Simulation summary

hydrogen interstitial (H_i) in amorphous In-Sn oxide with In:Sn = 5:1, 155-atom sample no. 4 by DFT-HSE06 (remark: a learned potential made the glass; the activation energy is too high, to judge by measurements on In-Ga-Zn oxides) => macroscopic migration barrier, highest saddle on the easiest long-range path minus deepest-site energy, q = +1 1.52 eV
H_i in a-In-Sn-Zn-O (In:Sn:Zn = 1:1:1), 150-atom sample no. 6 by DD-PBE0 (remark: a learned potential made the glass; the activation energy is too high, to judge by measurements on In-Ga-Zn oxides) => macroscopic migration barrier, highest saddle on the easiest long-range path minus deepest-site energy, q = +1 1.49 eV